Computed values

ZrSe2S (space group No. 11)
functional: r2SCAN+rVV10
cell volume per atom: 22.8 Å³ per atom